r²SCAN predicts that an In atom (bonded to 5 O; 3.10 Å from the defect) at interstitial H (charge -1; as H on metal; nearest metals Ga at 1.6 Å, In at 2.9 Å, Zn at 2.9 Å, In at 3.1 Å and Zn at 3.1 Å) in low-density non-crystalline InGaZnO4 (mass density 4.75 g/cm³) (remark: not checked against measurements; a learned potential made the glass; the structure isn't a minimum in HSE06; usually not the lowest form at this charge; includes a lasting rearrangement of the glass; without the cell's charged background, about 0.2 eV higher per unit of positive charge; with the core hole its sign may differ) has an initial-state In 1s core-level binding energy shift relative to the In average in the defect-free film of -0.30 eV and an In 1s binding energy shift without final-state effects, relative to the same atom in the absence of the defect of -0.03 eV.